DFT results

Compound	Symmetry	System	Functional	Remark	Result
4H-SiC	P63mc	B migration by the interstitial mechanism, path: the lowest for long-range travel within one plane, charge +3	HSE06	not checked against measurements	migration energy barrier 1.52 eV
Al₃Sc	No. 221	scandium-on-aluminum-site plus aluminum monovacancy pair	RPBE	the same calculation in r2SCAN missed its lab check on diffusion in compounds	migration energy barrier 1.00 eV; diffusion activation energy Q, E_f + Em, stoichiometric composition at 300 °C 3.57 eV
IrSi	No. 62	V_Si	PBEsol	the same calculation in r2SCAN missed its lab check on diffusion in compounds; the perfect crystal would probably distort at 0 K; a lower path may exist; the crystal distorts easily, so it may depend on the cell	a-axis diffusion barrier 1.52 eV; Em along c 1.52 eV
HfN	No. 225	Si diffusing interstitially	RPBE on r2SCAN geometries	not checked against measurements	Em (3D) 3.05 eV; dissolution energy of Si at the rate-limiting saddle point (reference: bulk silicon) 9.94 eV; energy of the true interstitial relative to the lowest-energy configuration, in which it occupies a host site 3.03 eV; interstitial migration energy Em along a path that never takes a substitutional site 0.82 eV